Calculated properties

compound & symmetry & system & method & remark & result \\
\hline
IrAsO₄ & C2/c & - & DFT-HSE06 & - & electronic DOS in a window of about ±0.4 eV centered on the Fermi energy 0.245 states/eV per atom \\
BaFeRhO₆ & P312 & under an applied pressure of 1.5 GPa & DFT-HSE06 & doubtful & maximum site-projected spin moment 2.713 μB \\
Sc2ZnAl & P4/mmm & - & GAM & - & bulk modulus B 85 GPa \\
Cu₂HgO₃ & C2/m & - & DFT-r2SCAN & - & ⟨d⟩ from the Cu site to its 6 NNs 2.176 angstrom \\